Computed values

Sc2Fe5SnB2 in No. 127
functional: r²SCAN
magnitude of the Fe spin magnetic moment with spin-orbit coupling: 2.26 Bohr magnetons